Computed values

Formula; Space group; System; Method; Remark; Result
perovskite CaTiO3 with 1 Y and 1 Ta both substituting for Ti per 8 formula units; -; most stable configuration found, fully relaxed, P1 symmetry, pseudocubic a ≤ b ≤ c, clamped single-domain values at 0 K; GGA-PBEsol; "the same calculation in r2SCAN+rVV10 missed its lab check; the cell is polar, so this may be a frozen ferroelectric's response; r2SCAN+rVV10 overestimates undoped CaTiO3's permittivity"; "lowest principal static permittivity 85.9; middle principal static permittivity 118; highest principal static permittivity 186"
bare (110) face of molybdenum; -; "reaction MoO2Cl2 → MoO2Cl* + Cl* at a full inhibitor layer of butyl(dimethylamino)dimethylsilane (bound by SiMe2(nBu)(NMe2) → SiC8H20N* + ½ H2; 2.0 per nm²), in-plane cell area 1.54 nm², pressure of the gas 10 Pa"; transition-state theory on r2SCAN+rVV10; "not checked against measurements; an upper limit; the inhibitors move aside, over an unknown barrier; with estimated vibrations"; log10 of the reaction probability per collision (400 °C) 0.0
vitreous HfO2; -; reaction Hf-O + NH3 → Hf-NH2 + H-O of one molecule with one Hf-O bond, representative scissile bond of 2.25 Å, attacked Hf center 6-fold coordinated by O, departing O 3-fold by Hf, angled 106° and 140° from that bond; r2SCAN on r2SCAN+rVV10 geometries; "barely checked against measurements; a learned potential made the glass; other bonds change too; probably about 0.2 eV too low, to judge by coupled cluster on molecules; the search is unsure in glasses with a metal; includes the molecule's move from another atom, where it may react more easily; the attacked bond doesn't fully break"; activation barrier (from the molecule's lowest state beside the bond) 1.80 eV
reaction Cu(Cp)* + O* → Cu* + cyclo[CH(O)CHCHCHCH]* on Cu(111); -; -; harmonic transition-state theory on rev-vdW-DF2; "this method missed its lab check on barriers; the saddle is only one stage's, and another may be higher; DFT didn't follow the whole path"; "log10 of the forward rate constant in s⁻¹ (200 °C, per site at unit coverages) 1.9; log10 of the forward rate constant in s⁻¹ (300 °C, per site at unit coverages) 3.8; log10 of the forward rate constant in s⁻¹ (400 °C, per site at unit coverages) 5.1; log10 of the backward rate constant in s⁻¹ (300 °C, per site at unit coverages) 11.4"
low-density amorphous InGaZnO4 (4.75 g/cm³); -; O atom (bonded to 1 In, 1 Ga and 1 Zn at 1.83 to 2.12 Å), quenched, defect-free, sample ID 8; r²SCAN; "such values missed their lab check; a learned potential made the glass"; "quadrupole coupling C_Q of ¹⁷O 5.11 MHz; field-gradient asymmetry η 0.48"
bare C54-TiSi2(001); -; Hf(NO3)4 adsorbed, 1.57 nm² cell; RPBE//r2SCAN+rVV10; "not checked against measurements; a lower, reacted state exists; a structure isn't fully relaxed; includes a rearrangement of the surface; its electronic state is in doubt; the slab has a lower form"; molecular adsorption energy (negative if bound) -1.36 eV
HZO (HfZrO4); Cmmm, no. 65; Bi_Hf; r²SCAN; -; "Bader charge of the Bi atom (defect charge +1) 2.67 e; Bader charge of the Bi atom (defect charge -1) 2.04 e"
decomposition of the BH adsorbate to B and H adatoms on ruthenium (10-11); -; -; optB88-vdW//rev-vdW-DF2; not checked against measurements; reaction energy (each species adsorbed separately) -0.36 eV
amorphous Si3N4 with areal densities of 4.3 × 10¹⁴ NH2/cm² and 4.3 × 10¹⁴ NH/cm²; -; "surface N atom (bonded to 2 H and Si, and to Hf of the adsorbate; donating 2 H bonds to N; 0.8 Å below the adsorbate-free surface's top heavy atom) beside intact adsorbed Hf(NMe2)4, surface concentration Γ = 0.86 nm⁻²"; r2SCAN ΔSCF on r2SCAN+rVV10 geometries; "its lab check passed, but had no case like this; one small patch, and a learned potential made the glass; the surface is metastable, as it has a lower form; a bond of the surface opens"; "core-level N 1s binding energy (from the vacuum level of the adsorbate-free surface, calibrated to one measured line) 402.59 eV; core-level N 1s binding-energy shift (relative to the substrate's own line) 1.57 eV; initial-state part of the N 1s shift (relative to the substrate's own line) 1.18 eV; final-state (screening) part of the N 1s shift (relative to the substrate's own line) 0.39 eV"
the Σ9 (221)[1-10] symmetric tilt grain boundary in CsCl-type NiAl; -; -; PBEsol + Landauer transport; "the same calculation in r2SCAN missed its lab check on pure metals' clean boundaries; a lower structure may exist"; "specific resistance 1.06 fΩ m²; mean electron reflection probability 53.0 %; Landauer conductance per area 0.4998 ×10¹⁵ S/m²"
isolated neutral B–Ir atom pair; -; lowest-lying state found, taken as positive with the positive pole at Ir; scalar-relativistic r2SCAN; -; "dipole moment (1.1 Å apart) 1.74 D; dipole moment (1.2 Å apart) 2.07 D; dipole moment (1.3 Å apart) 2.28 D; dipole moment (1.4 Å apart) 2.43 D; dipole moment (1.5 Å apart) 1.51 D"
isolated neutral Sr–Tc atom pair; -; lowest-lying state found, measured from the free-atom dissociation limit; scalar-relativistic ωB97M-V; not checked against measurements; "interaction energy (0.7 Å apart) 803.1 eV; interaction energy (0.8 Å apart) 498.8 eV; interaction energy (0.9 Å apart) 310.3 eV; interaction energy (1 Å apart) 193.2 eV; interaction energy (1.1 Å apart) 121.5 eV; interaction energy (1.2 Å apart) 76.99 eV"